We ran r2SCAN+rVV10 on a gain peak (mostly the antisymmetric C-H stretch of CH3 bonded to N) in the infrared difference spectrum (after less before, reacting groups only, field normal to the surface, 20 cm-1 line width) of the step O-H* + Hf(NEtMe)4 → O-Hf(NEtMe)3* + HNEtMe on 2×1-reconstructed (100) face of silicon with each row consisting of identically oriented OH–Si–Si–H dimers (simulation cell of 1.2 nm²) (remark: not checked against measurements; this method's intensities are noisy on Si and Ge, and weak ones by twofold or more; the product may have lower forms) and found that its infrared intensity gained (per cell, as that of one line of the same height) is 22 km/mol.